First-principles data

cubic Mo (molybdenum) [Im3̄m, No. 229], aluminum on the molybdenum sublattice at the γ_us configuration for (110) slip by 1/2[11̄1] | PBEsol on r2SCAN geometries (remark: not checked against measurements) | segregation energy at the site closest to the fault plane (negative = bound) -0.352 eV
Ir(111) with one fcc-bound O atom per four top-layer Ir atoms (2×2 periodicity), S atom (bonded to H and C, and to Ir of the surface; donating an H bond to O) of intact adsorbed BuSH, 0.98 nm⁻² coverage | RPBE ΔSCF on r2SCAN+rVV10 geometries (remark: its lab check passed, but had no case like this) | Fermi-referenced S 2p3/2 XPS binding energy calibrated to a single measured peak 163.39 eV
α-cristobalite SiO2(101) with 4.9 single silanols per nm², etch step (*CH2)(*O)2SiF + HF(g) → (*O)2SiF2 + *CH3 (HF breaking the Si-C back bond; CH2 in place of one of the site's O neighbours), 1.63 nm² cell | transition-state theory on ωB97M-V//r2SCAN+rVV10 (remark: r2SCAN+rVV10 missed its lab check on barriers) | log10 of the reaction rate per free site (s⁻¹) from the gas at 1 Torr and 25 °C -27.5 | log10 of the reaction rate per free site (s⁻¹) from the gas at 1 Torr and 250 °C -14.7 | log10 of the reaction rate per free site (s⁻¹) from the gas at 1 Torr and 600 °C -7.8 | base-10 logarithm of the forward rate constant in s⁻¹ at 25 °C, with the adsorbed state as the initial state -27.3 | base-10 logarithm of the forward rate constant in s⁻¹ at 250 °C, with the adsorbed state as the initial state -10.1 | base-10 logarithm of the forward rate constant in s⁻¹ at 600 °C, with the adsorbed state as the initial state -1.0
amorphous InGaZnO₄ (a-InGaZnO₄), Ga atom (with a share of the trapped electrons; neighbours O at 1.84, 1.87, 1.90 and 1.91 Å; nearest metal In at 3.07 Å; 2.26 Å from the defect) at an O vacancy (charge 0; the missing O was bonded to 1 In, 1 Ga and 1 Zn; nearest metals In at 1.8 Å, Zn at 1.9 Å, Ga at 2.3 Å, In at 2.9 Å and In at 3.5 Å) | r²SCAN (remark: not checked against measurements; a learned potential made the glass; with the core hole its sign may differ) | Ga 1s BE shift (initial state only) vs. mean Ga BE of the defect-free film 0.65 eV | initial-state Ga 1s core-level shift (CLS) from the same atom's binding energy in the pristine structure 0.55 eV
(110) silicon with a nitrided SiO₂ dielectric, Si atom (bonded to 3 Si at 2.35 to 2.37 Å; 0.0 Å from the defect's centre; 0.6 Å into the Si from the interface) at a Si dangling bond (backed by three Si, a centre of the Pb family) (charge -1; 0.6 Å into the Si from the interface) in a stack | r2SCAN ΔSCF on HSE06 geometries (remark: atoms' shifts narrowly missed their lab check; one small model of the interface; the frozen core made Si's shifts 12% too large in test molecules) | change in the same atom's Si 2p binding energy on introducing the defect -1.54 eV
trigonal W₂C (tungsten hemicarbide) [P3̄1m, No. 162], Si impurity, Δμ_i ≤ 0 and vacancy E_f ≥ 0 as the only bounds on the rich limits, no limits from other compounds | RPBE on r2SCAN geometries (remark: the same calculation in r2SCAN missed its lab check) | equilibrium E_a for W-vacancy-assisted diffusion from the ground-state site, W-rich 3.09 eV | equilibrium activation energy Q for diffusion via W vacancies in the C-rich limit, measured from its lowest-energy site 3.03 eV
amorphous In-Zn mixed oxide with a molar In-to-Zn ratio of 2:1, In atom (neighbours O at 2.10, 2.14, 2.20, 2.23 and 2.25 Å; nearest metal In at 3.07 Å; 3.64 Å from the defect) at interstitial H (charge 0; as H on metal; nearest metals Zn at 1.7 Å, Zn at 2.4 Å, In at 2.8 Å, In at 3.1 Å and Zn at 3.2 Å) | LAK on r2SCAN geometries (remark: a learned potential made the glass; the structure isn't a minimum in HSE06; this form is never the stable one in HSE06) | local s spin magnetization inside the PAW sphere -0.001 electrons | p-orbital spin population in the atom's PAW sphere -0.001 electrons | on-site d spin population (PAW sphere) 0.000 electrons
AlH(CH₃)F on the γ-TiAl(110) surface terminated by Al | rev-vdW-DF2 | ΔE_ZPE,ads 0.01 eV | Bader charge on the adsorbate (net) -1.04 e | change in work function due to adsorption of one adsorbate per 1.37 nm² 0.02 eV | highest harmonic vibrational frequency of the adsorbate 3013 cm⁻¹
rock-salt magnesium monoxide, substitutional tin impurity at the magnesium site (SnMg), charge state +2 | r²SCAN | diagonal element of the isotropic on-site force-constant matrix of Sn 32.1 eV/Å²
amorphous oxide with a metal composition of In:Ga:Zn = 2:3:1, Ga atom (neighbours O at 1.82, 1.84, 1.85 and 1.90 Å; nearest metal Ga at 3.11 Å), defect-free, melt-quenched sample 1 | HSE06 ΔSCF on r2SCAN geometries (remark: not checked against measurements; a learned potential made the glass) | Ga 2p core-level shift (CLS) from the mean Ga binding energy in the pristine film -0.15 eV
H₂ adsorbate on a bare silicon (100) substrate, p(2×2) buckled-dimer surface, molecularly adsorbed at 0.85 per nm² | r2SCAN+rVV10 | minimum non-bonding separation of adsorbate H from surface Si 3.06 Å | largest Δd(H-H) on adsorption 0.004 Å
gas-phase dissociative ionization e⁻ + Sn(vinyl)4 → Sn(vinyl)3 + C2H3⁺ + 2 e⁻ | B2GP-PLYP-D3(BJ)//ωB97X-D3(BJ) (remark: not checked against measurements) | 0 K thermochemical threshold energy 11.84 eV
the reaction CH3N(CH)CCHN(CH2)CH2* → CH3N(C)CCHN(CH2)CH2* + H* on Ni-terminated δ-Ni2Si(100) (axes b < a < c) | r2SCAN+rVV10//rev-vdW-DF2 (remark: the same calculation in rev-vdW-DF2 missed its lab check) | E_a from the adsorbed reactant 0.80 eV
YNi2Si2 [I4/mmm] | GGA-PBEsol (remark: not checked against measurements) | G/A (ballistic) across (001) 0.827 ×10¹⁵ S/m² | G/A (ballistic) across (100) 0.684 ×10¹⁵ S/m² | G/A (ballistic) across (110) 0.656 ×10¹⁵ S/m² | G/A (ballistic) across (101) 0.731 ×10¹⁵ S/m² | G/A (ballistic) across (111) 0.685 ×10¹⁵ S/m² | direction-averaged specific Sharvin conductance 0.748 ×10¹⁵ S/m²
CO adsorbed on Si-terminated PtSi(011) (axes b < a < c) | rev-vdW-DF2 (remark: this method missed its lab check) | adsorption energy (negative values indicate binding) -0.64 eV | E_form (ref. CH₄(g), H₂O(g), H₂(g)) 2.11 eV
an isolated pair of neutral N and Ge atoms, lowest electronic state found, head-on collision, by centre-of-mass energy | scalar-relativistic Hartree-Fock (remark: not checked against measurements) | r_min at 1000 eV 0.3843 Å | r_min at 3000 eV 0.2392 Å